Within GGA-PBE, vanadium titanium oxide (VTiO4) (Cmmm) is found to have a cell parameter a of 6.518 Å, a cell length b of 6.577 Å, a length of lattice vector c of 2.906 Å, a mass per unit volume of 4.340 g/cm^3, a mean distance to the closest neighbouring atom of 1.937 Å and a shortest nearest-neighbor distance of 1.928 Å.
A (110) film of CuZnO2 (about 8 Å thick ({110} on the underlying tetragonal axes), with Mg for the outermost Cu) was studied in r²SCAN, where its maximum local spin moment equals 0.626 μB.
CoIrGeSi(1 0 0) surface (P2_1) (18.8-Å-thick slab) was studied in GGA-PBEsol, where its computed E_gap equals 0.00 eV.
Within SevenNet-l3i5 (machine-learned potential), Ti2HfSrBa2O9 (P3m1) is found to have an atomic volume of 13.5 A^3/atom.